| formula | space group | case | method | remark | result |
|---|---|---|---|---|---|
| HfZn8 | #139 | - | MACE-MPA-0 (machine-learned potential) | without LO-TO splitting | highest zone-center phonon 166 cm⁻¹ |
| MgTi4N5(010) | #71 | 6.3 Å thick film | PBEsol | - | density of states within about 0.2 eV of the Fermi level 0.292 states/eV per atom |